First-principles data

LDA gives Ir₂Ge₃ in C2/c, #15 a density of states within about 0.2 eV of the Fermi level of 0.262 states/eV per atom.
LDA predicts that ZrHfSe₂Te₂ in P2/m, #10 (uniaxially strained by +3% along [100]) has an energy relative to the unstrained cell of 2.724 meV/atom and a uniaxial stress, positive in tension of 0.953 GPa.